First-principles data

With transition-state theory on rev-vdW-DF2//r2SCAN+rVV10, we obtain for the reaction O-[C5H13O2Si]* + MoOCl4 → O-MoCl4(O[C5H13O2Si])* at a full inhibitor layer of trimethoxy(propyl)silane (bound by Si(nPr)(OMe)3 + H* → SiC5H13O2* + CH4O; 2.8 per nm²), less one molecule per cell, on non-crystalline SiO2 with 4.1 surface OH groups per square nanometer (1.45 nm² cell, gas at 10 Pa) (remark: not checked against measurements; an unconfirmed saddle; one patch of a glass that a learned potential made; the slab has a lower form; with estimated vibrations) a log10 of the forward rate constant from the adsorbed state (s⁻¹) at 400 °C of -6.4.